DFT results

When SrC$_4$O$_4$ [C2/c] is calculated with DD-r2SCANH with spin-orbit coupling, the computed VBM–CBM gap is 5.42 eV.